Calculated properties

- HoNiC2 (space group Amm2): GGA-PBEsol resistivity of a square wire of width 8 nm at 300 K 45.5 micro-ohm cm
- NaSc2Te4 (space group P2/m): GGA-PBEsol resistivity of a square wire of width 8 nm at 300 K 58.7 micro-ohm cm
- chromium diboride (space group R-3m): GGA-PBEsol resistivity of a square wire of width 8 nm at 300 K 12.9 micro-ohm cm
- scandium monoselenide (space group P63/mmc): GGA-PBEsol resistivity of a square wire of width 8 nm at 300 K 68.7 micro-ohm cm
- Ti2V5C4N3 (space group R-3m): GGA-PBEsol resistivity of a square wire of width 8 nm at 300 K 76.4 micro-ohm cm
- ScZrN2 (space group I41/amd): GGA-PBEsol resistivity of a square wire of width 8 nm at 300 K 19.8 micro-ohm cm
- KZr11N12 (space group P-3m1): GGA-PBEsol resistivity of a square wire of width 8 nm at 300 K 28.1 micro-ohm cm
- zeta-V4C3: GGA-PBEsol resistivity of a square wire of width 8 nm at 300 K 37.3 micro-ohm cm
- SrCo2Al9 (space group P6/mmm): GGA-PBEsol resistivity of a square wire of width 8 nm at 300 K 25.9 micro-ohm cm